{"compound": "SiH2(NMe2)2 adsorbed on a free monolayer of MoS2", "system": "coverage 0.72 per nm², intact", "method": "r2SCAN+rVV10", "deformation energy of the surface [eV]": 0.00, "deformation energy of the adsorbate [eV]": 0.04, "interaction energy of the deformed adsorbate and surface [eV]": -0.50, "nonlocal dispersion term of the adsorption energy [eV]": -0.36}
{"compound": "atomic Cl adsorbed on hydroxylated anatase TiO2(001), with 4.7 terminal OH per nm²", "system": "at an adsorbate coverage of 0.78 per square nanometre", "method": "r2SCAN+rVV10", "remark": "the real surface's reconstruction is left out", "deformation energy of the surface [eV]": 0.16, "interaction energy of the deformed adsorbate and surface [eV]": -0.83, "nonlocal dispersion term of the adsorption energy [eV]": -0.10, "zero-point energy change on adsorption [eV]": 0.02, "highest harmonic wavenumber of the adsorbate [cm-1]": 167}
{"compound": "RuO₄ adsorbed on α-quartz SiO₂(0001) with 9.7 × 10¹⁴ geminal silanols per cm²", "system": "adsorbed as the whole molecule, 0.70 per square nanometre", "method": "r2SCAN+rVV10", "deformation energy of the surface [eV]": 0.01, "deformation energy of the adsorbate [eV]": 0.01, "interaction energy of the deformed adsorbate and surface [eV]": -0.42, "nonlocal dispersion term of the adsorption energy [eV]": -0.21, "zero-point energy change on adsorption [eV]": 0.02, "highest harmonic wavenumber of the adsorbate [cm-1]": 985}
{"compound": "F₂ on β-Si₃N₄(0001) with surface coverages of 6.0 OH/nm² and 6.0 NH/nm²", "system": "adsorbed as the whole molecule, 0.67 per square nanometre", "method": "r2SCAN+rVV10", "remark": "the surface is metastable, as it has a lower form; at best metastable, as a reacted form is lower in r2SCAN+rVV10", "deformation energy of the surface [eV]": 0.01, "deformation energy of the adsorbate [eV]": 0.01, "interaction energy of the deformed adsorbate and surface [eV]": -0.22, "nonlocal dispersion term of the adsorption energy [eV]": -0.08, "zero-point energy change on adsorption [eV]": 0.02, "highest harmonic wavenumber of the adsorbate [cm-1]": 895}